First-principles data

PBE gives ordered Mg₀.₅Zn₀.₅SiO₃ in R3, No. 146 a mean high-frequency relative permittivity of 3.492 and an orientationally averaged refractive index in the long-wavelength limit of 1.869.